compound, space group, method, result
Sn4AuRh3La2, No. 115, r²SCAN, principal EFG component Vzz at the La site 4.39 ×10²¹ V/m²; ηQ(La) 0.45; unsigned quadrupole coupling constant (QCC) of La 21.8 MHz; highest La NQR frequency 4.58 MHz
Ag4Sr4Ba3, No. 71, r²SCAN, principal EFG component Vzz at the Sr site 1.81 ×10²¹ V/m²; ηQ(Sr) 0.43; unsigned quadrupole coupling constant (QCC) of Sr 13.3 MHz; highest Sr NQR frequency 2.19 MHz
In2AlCrO6, R3, r2SCAN+U, principal EFG component Vzz at the Al site 0.23 ×10²¹ V/m²; ηQ(Al) 0.00; unsigned quadrupole coupling constant (QCC) of Al 0.816 MHz; highest Al NQR frequency 0.245 MHz; principal EFG component Vzz at the Cr site 0.02 ×10²¹ V/m²; ηQ(Cr) 0.00
Br3Cl, No. 2, r2SCAN+rVV10, principal EFG component Vzz at the Cl site 34.4 ×10²¹ V/m²; ηQ(Cl) 0.34; unsigned quadrupole coupling constant (QCC) of Cl 67.9 MHz; highest Cl NQR frequency 34.6 MHz
CdAg2SiTeS3, No. 8, r²SCAN, principal EFG component Vzz at the Ag site 4.91 ×10²¹ V/m²; ηQ(Ag) 0.89; principal EFG component Vzz at the Cd site 8.27 ×10²¹ V/m²; ηQ(Cd) 0.37; principal EFG component Vzz at the Si site 0.66 ×10²¹ V/m²; ηQ(Si) 0.14
Ti2Cr2C3, C2/m, r²SCAN, principal EFG component Vzz at the Ti site 3.71 ×10²¹ V/m²; ηQ(Ti) 0.09; unsigned quadrupole coupling constant (QCC) of Ti 22.1 MHz; highest Ti NQR frequency 4.74 MHz; principal EFG component Vzz at the Cr site -4.84 ×10²¹ V/m²; ηQ(Cr) 0.28
KTl2CuCl5, I4cm, r2SCAN+U+rVV10, principal EFG component Vzz at the K site 0.25 ×10²¹ V/m²; ηQ(K) 0.01; unsigned quadrupole coupling constant (QCC) of K 0.364 MHz; highest K NQR frequency 0.182 MHz; principal EFG component Vzz at the Tl site -9.91 ×10²¹ V/m²; ηQ(Tl) 0.49
Zn2Pd8Rh, No. 12, r²SCAN, principal EFG component Vzz at the Rh site 1.80 ×10²¹ V/m²; ηQ(Rh) 0.29; principal EFG component Vzz at the Zn site 0.42 ×10²¹ V/m²; ηQ(Zn) 0.39; unsigned quadrupole coupling constant (QCC) of Zn 1.23 MHz; highest Zn NQR frequency 0.357 MHz
NH4KI2, No. 141, r²SCAN, principal EFG component Vzz at the I site 1.45 ×10²¹ V/m²; ηQ(I) 0.25; unsigned quadrupole coupling constant (QCC) of I 24.1 MHz; highest I NQR frequency 7.15 MHz
InMg2Sc, No. 123, r²SCAN, principal EFG component Vzz at the Sc site 1.02 ×10²¹ V/m²; ηQ(Sc) 0.00; unsigned quadrupole coupling constant (QCC) of Sc 5.44 MHz; highest Sc NQR frequency 1.16 MHz; principal EFG component Vzz at the Mg site 0.83 ×10²¹ V/m²; ηQ(Mg) 0.35
IrCuSrO6, No. 5, r²SCAN, principal EFG component Vzz at the Sr site -3.94 ×10²¹ V/m²; ηQ(Sr) 0.76; unsigned quadrupole coupling constant (QCC) of Sr 29.1 MHz; highest Sr NQR frequency 4.60 MHz; principal EFG component Vzz at the Cu site -15.2 ×10²¹ V/m²; ηQ(Cu) 0.05
CePb3Li2Se6, No. 12, r2SCAN+rVV10, principal EFG component Vzz at the Li site -0.015 ×10²¹ V/m²; ηQ(Li) 0.51; unsigned quadrupole coupling constant (QCC) of Li 0.015 MHz; highest Li NQR frequency 0.008 MHz
Au2Mg8Ge, No. 71, r²SCAN, principal EFG component Vzz at the Ge site 6.49 ×10²¹ V/m²; ηQ(Ge) 0.72; unsigned quadrupole coupling constant (QCC) of Ge 30.8 MHz; highest Ge NQR frequency 4.91 MHz
Fr3Ca2At2Br5, I4/mmm, r2SCAN+rVV10, principal EFG component Vzz at the Ca site 0.124 ×10²¹ V/m²; ηQ(Ca) 0.00; unsigned quadrupole coupling constant (QCC) of Ca 0.123 MHz; highest Ca NQR frequency 0.026 MHz; principal EFG component Vzz at the At site 16.2 ×10²¹ V/m²; ηQ(At) 0.00
ordered Hf0.5Zr1.5Co, No. 42, r²SCAN, principal EFG component Vzz at the Hf site 18.9 ×10²¹ V/m²; ηQ(Hf) 0.98; unsigned quadrupole coupling constant (QCC) of Hf 1542 MHz; highest Hf NQR frequency 296 MHz; principal EFG component Vzz at the Co site -2.23 ×10²¹ V/m²; ηQ(Co) 0.04
InAgTeSe, No. 9, r2SCAN+rVV10, principal EFG component Vzz at the Te site -26.9 ×10²¹ V/m²; ηQ(Te) 0.61; principal EFG component Vzz at the Se site -15.0 ×10²¹ V/m²; ηQ(Se) 0.83